- monoclinic Sb2Sr (P2_1/m): GGA-PBEsol mean atomic volume 30.3 Å³/atom
- ScAgZn2 (Fm-3m), La substituting for Sc, 1 in 8: SOGGA11 density of states within about 0.4 eV of the Fermi energy 0.461 states/eV per atom
- cubic CuMg2Ni (Fm-3m), (110) facet, 8.7 Å thick: MACE-MPA-0 (machine-learned potential) specific surface energy 0.99 J m⁻²
- cubic Cu2OTi3 (P4_132), Ni-on-Cu substitution (NiCu), substituted fraction x = 1/8: GGA-PBEsol density of states within about 0.4 eV of the Fermi energy 0.930 states/eV per atom
- monoclinic Ni3Pt4Ta2 (C2/m), (001) facet, 15.1 Å thick: HISS computed Eg 0.00 eV
- orthorhombic SiO2 (silica) (Cmc2_1), F-on-O substitution (FO) (site 2 of 5), substituted fraction x = 1/16: HSE mean dopant–neighbour distance over the 2 closest atoms 1.910 Å, ΔV_atom/V_atom 3.669 %
- tetragonal ErGe2Mn2 (I4/mmm), (100) facet, 7.8 Å thick: GGA-PBEsol specific surface energy 1.81 J m⁻²
- tetragonal Al2SSe2 (I4_1md), neutral vacancy on the Al sublattice (VAl), 30-atom host supercell, chemical potentials taken from the elemental phases: GGA-PBEsol E_f 3.43 eV
- AlCaMgPt2, thin (100)-oriented layer, with a thickness of about 10 Å: vdW-DF3-opt1 (remark: doubtful) density of states within about 0.2 eV of the Fermi energy 0.397 states/eV per atom
- monoclinic Co2Fe8Si (C2/m), (100) facet, 20.6 Å thick: HISS density of states within about 0.2 eV of the Fermi energy 0.199 states/eV per atom, spin polarization near EF 8.15 %, highest spin moment of any atom 3.282 Bohr magnetons
- orthorhombic Fe3Ni2Pt (Pmma), (100) facet, 7.3 Å thick: GGA-PBEsol magnetic moment 1.67 Bohr magnetons per atom
- AgGaTe2 (I-42d), Al substituting for Ag, 1 in 8: SevenNet-0 (machine-learned potential) energy of substitution -0.25 eV
- tetragonal Fe2RuZr3 (P4/mmm), (101) facet, 12.0 Å thick: GGA-PBEsol (remark: doubtful) magnetic moment 0.10 Bohr magnetons per atom
- cubic GaNi4Zr (F-43m), neutral Zr antisite on the Ni site (ZrNi), 24-atom host supercell, chemical potentials taken from the elemental phases: GGA-PBEsol E_f 1.30 eV
- Ni4GeSi (Pmn21): BLYP (remark: doubtful: it includes the strain energy of another functional's geometry) ΔEf -0.16 eV per atom
- CaF2-type nickel disilicide, Rh-on-Si substitution (RhSi), substituted fraction x = 1/32: GGA-PBEsol (remark: doubtful) energy of substitution -1.31 eV